* CsCr2Br7 in Fdd2, #43: PBE heat of formation -0.98 eV per atom
* CaLa3Co3C3 in Imm2, #44: r2SCAN heat of formation -0.14 eV per atom
* Pt2BeAl in P4/mmm, #123: r2SCAN heat of formation -0.88 eV per atom
* MnCr2SbTe2 in P-3m1, #164: r2SCAN heat of formation -0.27 eV per atom
* EuReB4 in Cmmm, #65: r2SCAN heat of formation -0.47 eV per atom
* MnFeScO4 in Imma, #74: r2SCAN heat of formation -2.53 eV per atom
* Sr3LaP3 in R3c, #161: r2SCAN heat of formation -1.45 eV per atom
* KCdInAs2 in I-4m2, #119: r2SCAN+rVV10 heat of formation -0.42 eV per atom
* YZnF5 in I-4m2, #119: PBE heat of formation -3.29 eV per atom
* Ba2PdO2Cl2 in I4/mmm, #139: HSE06 heat of formation -2.12 eV per atom
* TiNbHg8 in Pm-3m, #221: r2SCAN heat of formation 0.26 eV per atom
* EuAs2O4 in C2/m, #12: r2SCAN heat of formation -1.88 eV per atom
* Rb2AgAuBr6 in I4/mmm, #139: r2SCAN+rVV10 heat of formation -1.01 eV per atom
* AgSbS2 in Cc: r2SCAN heat of formation -0.21 eV per atom; vs measured: AgSbS2 (phase not stated): formation enthalpy -103 kJ/mol (298 K, EMF)
* Ba2SiS4 in Pnma: r2SCANh heat of formation -1.84 eV per atom
* Li7V2O2Cl9 in C2/m, #12: r2SCAN+U+rVV10 heat of formation -2.00 eV per atom